DFT results

Mg$_3$TaNb$_2$N$_6$ in C2/m by rev-vdW-DF2 (remark: doubtful: it includes the strain energy of another functional's geometry) => ΔH$_{mix}$ relative to MgTaN$_2$ (R$\bar{3}$m) and MgNbN$_2$ (R$\bar{3}$m) -5.715 meV per atom